Calculated properties

With r²SCAN, we obtain for the point defect Ga(Al) (site 4 of 4) in Al9Ag2Ti (P4/mmm) (5.56% Ga) a density of states within about 0.4 eV of the Fermi level of 0.382 states/eV per atom.

Calculations on W2TaZrC4 (P2_1/m) with GGA-PBEsol yield a bulk modulus of 325 GPa.

Calculations on a neutral Sb vacancy (9-fold site) in ZrSb (Cmcm) (36-atom cell) with HSE yield a density of states within about 0.4 eV of the Fermi level of 0.458 states/eV per atom.

Calculations on Sn4Hg2TeSSe4 (Cmmm) with r²SCAN yield a density of 7.079 g/cm³, a mean distance to the nearest neighbour of 2.891 Å, a lattice constant a of 5.882 Å, a lattice constant b of 18.32 Å, a lattice constant c of 5.885 Å and a mean distance from Hg to its 6 nearest neighbours of 3.015 Å.

Calculations on the point defect As(Se) in AlAgGeSe4 (I-4) (1 in 20) with MACE-MPA-0 (machine-learned potential) yield a substitution energy of 1.3 eV.

With GGA-PBEsol, we obtain for the (010) MoWGeSi3 surface (Cmcm) (7.9 Å film) a work function of 4.5 eV.

Calculations on the neutral point defect V(S) (site 6 of 7) in Mo4S7Te (P3m1) (36-atom cell) with r²SCAN+D3(BJ) yield a calculated gap between filled and empty levels of 0.032 eV.

Calculations on NiFe2Mn (P3m1) with GGA-PBEsol yield a density of states within about 0.4 eV of the Fermi level of 1.315 states/eV per atom, a spin polarisation near the Fermi level of -4.00 % and a largest spin moment on one atom of 1.095 μB.

With v2-sregTM, we obtain for the (110) Pd6Ca2Sb surface (C2/m) (9.7 Å film) a density of states within about 0.2 eV of the Fermi level of 0.482 states/eV per atom.

With r²SCAN+SOC, we obtain for SrSbS2I (P2_1/m) (remark: doubtful: it includes the strain energy of another functional's geometry) a formation energy of -1.3 eV per atom.

With r²SCAN, we obtain for the (110) SnPdMgLi surface (F-43m) (6.8 Å film) a mean distance to the nearest neighbour of 2.711 Å, a distance between the film's outermost nuclei of 5.762 Å and a shortest distance between two atoms of 2.645 Å.

With r²SCAN+rVV10, we obtain for KAgCl3 (C2/c) a calculated widest gap near the Fermi level of 3.237 eV and a calculated gap between filled and empty levels of 0.000 eV.